Calculated properties

crystal; space group; method; remark; enthalpy of formation [eV atom⁻¹]
CGe₆Si₃; I-4m2; PET-OMat-S (machine-learned potential); -; 0.24
C₄H₆N₂Te₂Ge; Pmmn; r2SCAN+D3(BJ); -; 0.10
Ti3WCu2; P4/mmm; OFR2; -; -0.05
PbTe₄Zn₂; I-42m; DFT (PBEsol); -; -0.20
In₃O₁₂Sc₃W; R3; HSE06 hybrid DFT; -; -2.59
La2Lu2SiGeO; Cmcm; SevenNet-l3i5 (machine-learned potential); -; -1.45
AsCuPSr₂; Cmc2₁; SevenNet-0 (machine-learned potential); -; -0.84
WAlO4; Immm; DFT (PBEsol); -; -2.41
Ba₂CuGe₃Pt₄; P-4m2; DFT (PBEsol); -; -0.67
MgAu2SnS4; I-42m; DFT (PBEsol); -; -0.40
AlI₄O₁₂Rb; C2; DFT-LDA; doubtful: it includes the strain energy of another functional's geometry; -0.90
ZrFe6P4; P-6m2; SevenNet-0 (machine-learned potential); -; -0.74
AsBaMn₂P; I4mm; DFT-LDA; doubtful: it includes the strain energy of another functional's geometry; -0.68
Pb3BeSSe3; Cm; DFT-LDA; doubtful: it includes the strain energy of another functional's geometry; -0.47
Li2UTe3; C2/m; r2SCAN meta-GGA; doubtful: it includes the strain energy of another functional's geometry; -1.06
Au7Al; I4/mmm; revTPSS; doubtful: it includes the strain energy of another functional's geometry; -0.12
ordered Cs₁.₅Rb₁.₅Bi; P3m1; vdW-DF3-opt1; doubtful: it includes the strain energy of another functional's geometry; -0.43
NbRe₂Se₂Te₄; P3m1; DFT (PBEsol); doubtful: it includes the strain energy of another functional's geometry; -0.06
Pb2CdO3; I4/mmm; MS2; doubtful: it includes the strain energy of another functional's geometry; -0.95
C₄H₆N₄O₃Se₂; P-1; r2SCAN+D3(BJ); -; -0.14
MoPtSe₆Sn; P3m1; r2SCAN meta-GGA; doubtful: it includes the strain energy of another functional's geometry; -0.39
AgGaMg₂SeTe₃; Cc; HSE06 hybrid DFT; -; -0.75
Nb₃Pt₂Ti₃; Pmm2; r2SCAN meta-GGA; -; -0.62
Ni₂Si₃; P-4c2; DFT (PBEsol); -; -0.28